triclinic ordered Zn$_{0.4}$Cd$_{0.6}$Se$_{0.1}$S$_{0.1}$Te$_{0.8}$ (space group #1), biaxially strained by +1% in the (001) plane, cell otherwise fixed
functional: DFT-PBEsol
effective mass of electrons: 0.06 m0

trigonal TiNiCl$_{6}$ (space group #162)
functional: r2SCAN+rVV10
largest local spin magnetic moment μ$_{spin}$: 1.519 μB

cubic MnRu (space group #221)
functional: HSE12
remark: doubtful
magnetic moment per atom: 1.65 μB/atom

monoclinic Ni$_{3}$Ag$_{6}$In$_{2}$ (space group #12)
functional: HSE12s+SOC
electronic density of states near the Fermi level (within about 0.4 eV): 0.325 states/eV per atom

Mo2S2SeTe, sheet, +2.4% biaxial strain in its plane
functional: GW (G₀W₀@r2SCAN)
calculated lowest direct bandgap: 2.007 eV

GeS3 (space group P21/m), at 1.5 GPa
functional: r2SCAN+rVV10
reflectance at 589 nm: 49.50 %
n(589 nm): 3.049
imaginary part of the refractive index at 589 nm: 2.785
n(193 nm): 1.635
imaginary part of the refractive index at 193 nm: 1.674
experiment: GeS3 (amorphous) at ambient pressure: refractive index 2.113 (at 589 nm)

monoclinic Hg$_{3}$AsI$_{3}$ (space group #6)
functional: DFT-PBEsol
remark: without LO-TO splitting
ω$_{max}$(Γ): 218 cm⁻¹

Lu2CrAlO6 (space group P4/mmm)
functional: r2SCAN+rVV10
remark: not the ground state
magnetic moment per atom: 0.30 μB/atom